Simulation summary

formula, case, method, remark, initial-state chemical shift of the O 1s binding energy from its mean in the defect-free film [eV], "O 1s binding energy shift without final-state effects, relative to the same atom in the absence of the defect [eV]"
amorphous indium gallium zinc oxide with an atomic ratio of In:Ga:Zn = 10:1:1, "O atom (neighbours In at 2.11 Å (which has 6 O), In at 2.12 Å (4 O), In at 2.20 Å (5 O), In at 2.20 Å (6 O); 2.68 Å from the defect) at an O vacancy holding one H (charge +1; as H on metal; the missing O was bonded to 4 In; nearest metals In at 2.2 Å, In at 2.2 Å, In at 2.3 Å, In at 2.3 Å and In at 3.4 Å)", r2SCAN, "not checked against measurements; a learned potential made the glass; without the cell's charged background, about 0.2 eV higher per unit of positive charge; with the core hole its sign may differ", 0.23, 0.38
amorphous In-Ga-Zn oxide (In:Ga:Zn = 1:2:1), "O atom (bonded to 2 Ga and 1 Zn; 2.84 Å from the defect) at an O vacancy (charge 0; the missing O was bonded to 1 In, 2 Ga and 1 Zn; nearest metals In at 1.4 Å, Ga at 1.8 Å, Zn at 2.5 Å, Ga at 2.5 Å and Ga at 3.5 Å)", r2SCAN, not checked against measurements; a learned potential made the glass; with the core hole its sign may differ, 0.16, 0.06